Computed values

Calculations on orthorhombic BeSiN2 (Pna21) (-0.5% biaxial strain in the (010) plane) with HSE06+BSE yield a n_BSE(589 nm) of 2.144.